Simulation summary

anti-rutile Ti2N, ε_biax = +2.4% in the (100) plane; DFT (r2SCAN); density of electronic states g(E) within roughly 0.2 eV on either side of the Fermi level 0.476 states/eV per atom; elastic strain energy 15.41 meV/atom; half-trace of the in-plane stress tensor (compression negative) 8.392 GPa
In4AlN4Sb (R3m), -2% biaxial strain in the (0001) plane; DFT (r2SCAN); strain perpendicular to the (0001) plane 1.436 %
C8H10N14O4 (P-1, No. 2); HSE06+D3; maximum first-shell H–neighbour separation r_max 1.084 Å
Ba2Zn2AsSbF2 (P4mm, No. 99); DFT (LDA); theoretical energy gap 0.00 eV
CsRbCd2Bi2 (P4mm, No. 99); PET-MAD-S 1.6 (machine-learned potential); lowest Γ-point phonon frequency excluding acoustic modes (imaginary reported as negative) 33.59 1/cm
Zr3AlN (Cmcm, No. 63), +3% [010] uniaxial strain, lateral dimensions fixed; hybrid DFT (HSE06); theoretical energy gap 0.00 eV
Hf6NO (R-3, No. 148), at p = 3 GPa; DFT (PBEsol); density of electronic states g(E) within roughly 0.2 eV on either side of the Fermi level 0.503 states/eV per atom
C6H8N10O10 (P-1, No. 2), at p = 1.5 GPa; HISS; average electron effective mass 3.55 mₑ
SrNi2F8 (I422, No. 97); PBE+U; cell volume per atom 14.7 Å3/atom
anatase HfO2 (I41/amd, No. 141); SCAN+rVV10 (remark: doubtful: it includes the strain energy of another functional's geometry); enthalpy of formation -3.92 eV/atom; vs experiment: HfO2 (phase not stated): formation enthalpy = -1113.7 kJ/mol, or -3.8476 eV/atom
K2SI3Br3 (Fmm2, No. 42), (001) plane strained biaxially by +2.4%, remaining dimensions unchanged; DFT (LDA); elastic strain energy 6.243 meV/atom; half-trace of the in-plane stress tensor (compression negative) 1.226 GPa
TaNiPd (Pmmn, No. 59); DFT (r2SCAN); enthalpy of formation -0.37 eV/atom
Cs2InBiI6 (R3, No. 146), +2.25% shear, axes [1-100] and [0001]; optB88-vdW (remark: doubtful: the cells may differ in a second way, such as a distortion that only some of them made, so their differences needn't come from the stated change); hole effective mass mh* harmonically averaged over directions 0.074 mₑ
TaV2C2 (Immm, No. 71); PET-MAD-S 1.6 (machine-learned potential); bulk modulus B0 222 GPa
C12H16Cl4N2O6Pt (P-1, No. 2), at p = 8 GPa; optB88-vdW; theoretical minimum direct band gap 1.312 eV
Rh2AgGe (Fm-3m, No. 225); hybrid DFT (HSE06); theoretical energy gap 0.00 eV
Co2Ru4Ni6Cu3 (C2/m, No. 12), [010] axis strained uniaxially by -2.25%; DFT (r2SCAN); density of electronic states g(E) within roughly 0.4 eV on either side of the Fermi level 0.929 states/eV per atom; spin polarization around the Fermi energy -30.02 %; max. atomic spin moment ms 1.670 μB
CdPbSeTe (P4/nmm); DFT (r2SCAN); median of the energy distribution of optical transitions 2.631 eV
Ga2Se3 (Pnma), on the lattice of Sb2Se3; r²SCAN+rVV10; average nearest-neighbour interatomic distance 2.396 Å; average distance from the Ga site to its first coordination shell 2.547 Å
CMn2 (C2/m, No. 12), 90° spiral spin structure; DFT (r2SCAN) (remark: doubtful); ΔE vs. the calculation with initially parallel spins 70.54 meV per Mn atom
Li2EuGeS4 (I-42m), +0.75% biaxial strain in the (100) plane; DFT (PBEsol); max. atomic spin moment ms 6.609 μB; elastic strain energy 0.484 meV/atom; half-trace of the in-plane stress tensor (compression negative) 0.659 GPa
YGaF6 (Fm-3m, No. 225); AM05; cell volume per atom 17.0 Å3/atom
MnCo7 (Fm-3m, No. 225); DFT (LDA) (remark: doubtful); MAE per atom (> 0 for easy axis) 0.000 meV/atom; MAE per unit volume (positive for easy-axis anisotropy) 0.000 MJ/m³; mL (most magnetic element) 0.020 μB
Ti4WCu3 (P4/mmm, No. 123), (100) plane strained biaxially by -4.5%, remaining dimensions unchanged; DFT (r2SCAN); density of electronic states g(E) within roughly 0.2 eV on either side of the Fermi level 0.764 states/eV per atom; spin polarization around the Fermi energy 1.12 %; max. atomic spin moment ms 0.704 μB; elastic strain energy 67.31 meV/atom; half-trace of the in-plane stress tensor (compression negative) -17.08 GPa
LiZrNiIn (P-43m, No. 215); HISS+SOC; density of electronic states g(E) within roughly 0.4 eV on either side of the Fermi level 0.199 states/eV per atom
TlRhSe2 (R-3m, No. 166); DFT (r2SCAN); enthalpy of formation -0.47 eV/atom
Cs2NaCoC6N6 (Fm-3m), +1.2% biaxial strain in the (001) plane; hybrid DFT (HSE06); density 2.494 g/cc; average nearest-neighbour interatomic distance 1.627 Å; d_min(Cs–first shell) 3.898 Å; maximum first-shell Cs–neighbour separation r_max 4.013 Å; strain perpendicular to the (001) plane -0.437 %
RbKSc2P2O (I4mm); hybrid DFT (HSE06) (remark: doubtful: it includes the strain energy of another functional's geometry); enthalpy of formation -1.62 eV/atom
VS2H (R3m), on the lattice of TaS2H; HSE12s+SOC; theoretical minimum direct band gap 1.740 eV
HfRu3Si4 (Pm, No. 6); SOGGA; density of electronic states g(E) within roughly 0.2 eV on either side of the Fermi level 0.283 states/eV per atom
NbSe2 (P63mc, No. 186); HSEsol; theoretical energy gap 0.00 eV; vs experiment: NbSe2 (trigonal prismatic polymorph): band gap = 0 eV (a metal, no gap)
TaVIr10 (Imm2), +1.2% biaxial strain in the (001) plane; DFT (PBEsol); density of electronic states g(E) within roughly 0.4 eV on either side of the Fermi level 0.887 states/eV per atom; elastic strain energy 8.325 meV/atom; half-trace of the in-plane stress tensor (compression negative) 7.731 GPa